Calculated properties

Task: estimate the PBEsol+U result for Cu₃AlNi₂O₆ [C2/m] (remark: doubtful: it includes the strain energy of another functional's geometry).
Answer: energy of mixing ΔE_mix (reference states: CuNiO₂ and CuAlO₂, both in space group R-3m) -9.658 meV/atom

Q: What does PET-OMat-S (machine-learned potential) give for YSc₂GaN₄ [Cmmm] ((001) biaxial strain, ε = -0.8%)?
A: The frequency of the lowest Γ-point optical mode (negative values denote imaginary frequencies) is 59.54 cm^-1.

Task: estimate the r²SCAN result for Ag2ZnPbTe4 [I-42m] (at 3 GPa).
Answer: V/N 31.0 Å³ per atom

Q: What does PBEsol give for YTiB4 [P6/mmm]?
A: The V/N is 9.9 Å³ per atom.

Q: What does AK13 give for PbZnSSe [P6₃mc]?
A: The computed band gap Eg is 2.24 eV.

Q: What does PET-OMAD-S (machine-learned potential) give for In₂Ga₃P₄Sb [Cm]?
A: The polycrystalline longitudinal elastic wave velocity vl is 4.824 km s⁻¹, the shear sound speed (polycrystalline) is 2.691 km s⁻¹ and the θD from the mean sound velocity is 310.6 K.

Task: estimate the r²SCAN result for Y₂NBr₃ [C2/m].
Answer: E_form -2.22 eV atom⁻¹

Q: What does PET-OMat-S (machine-learned potential) give for Ca2In3GaTe8 [Pm]?
A: The B0 is 24 GPa.

Task: estimate the r²SCAN result for Pd₄Ni [I4/mmm].
Answer: C13 164.3 GPa, C33 230.9 GPa, C44 89.21 GPa, highest spin moment of any atom 1.101 μ_B, VRH Poisson's ratio 0.345 and polycrystalline longitudinal elastic wave velocity vl 4.891 km s⁻¹

Task: estimate the r²SCAN result for CoIrGe2 [Pmn21] (-1% uniaxial strain along [010]).
Answer: electronic DOS in a window of about ±0.2 eV centered on the Fermi energy 0.698 states/eV per atom, ΔE vs. the undeformed cell 0.715 meV/atom and σ_uniaxial (tensile > 0) -1.706 GPa

Task: estimate the r2SCAN+SOC result for Y₄Sn₂N [I4/mmm].
Answer: V/N 25.1 Å³ per atom

Q: What does LDA give for Ta₃Ti₃Ge₂Si [P-62m]?
A: The V/N is 15.4 Å³ per atom.

Task: estimate the LDA result for Ge₃Si₂C₃ [Fmm2] (remark: without LO-TO splitting).
Answer: highest phonon wavenumber at q = 0 (without LO–TO splitting) 739 cm^-1

Q: What does r2SCAN+D4 give for Hg₃CdSe₂Te₂ [R3m]?
A: The V/N is 31.9 Å³ per atom.

Q: What does r²SCAN give for Cs₂OsO₂F₄ [C2/m] ([001] axis strained uniaxially by -2.4%) (remark: without LO-TO splitting)?
A: The highest phonon wavenumber at q = 0 (without LO–TO splitting) is 949 cm^-1.

Q: What does r²SCAN give for ScGa₂AlN₄ [Pmm2]?
A: The maximum distance from Al to its first-shell neighbors is 1.923 Å.

Q: What does r2SCAN+D4 give for In₅P₃AsSb [R3m]?
A: The V/N is 27.8 Å³ per atom.

Q: What does PET-OMat-S (machine-learned potential) give for Lu₃Zn₂Ga [P4/mmm]?
A: The B0 is 65 GPa.

Q: What does r²SCAN give for Hf₃TiC₂N₂ [Pmm2]?
A: The electron-phonon coupling constant λ is 0.371 and the electronic mean free path ℓ at 300 K is 9.376 nm.

Task: estimate the HSE06 result for zinc-blende indium(III) antimonide ([110] axis strained uniaxially by +2.4%) (remark: doubtful: the gap is so narrow that the bands may be crossed or inverted).
Answer: computed band gap Eg 0.09 eV
As measured, unstrained InSb (cubic, F-43m) has a band gap of 0.18 eV (300 K).

Q: What does r²SCAN give for Li₅PTe [P4/mmm] (remark: without LO-TO splitting)?
A: The highest phonon wavenumber at q = 0 (without LO–TO splitting) is 444 cm^-1.

Q: What does HSE06 give for HgNi [Pm-3m] ((001) plane strained biaxially by -2.25%, remaining dimensions unchanged)?
A: The frequency of the lowest Γ-point optical mode (negative values denote imaginary frequencies) is 197.7 cm^-1.

Task: estimate the PBEsol+DMFT result for C54 titanium disilicide [Fddd] ((010) biaxial strain, ε = +1%).
Answer: largest lasting magnetic moment of any d shell in the paramagnetic regime 0.047 μ_B, largest instantaneous d-shell moment m_inst 1.637 μ_B and m*/m_band 1.099

Task: estimate the PBEsol result for MgCd2SeTe2 [Cm].
Answer: V/N 31.7 Å³ per atom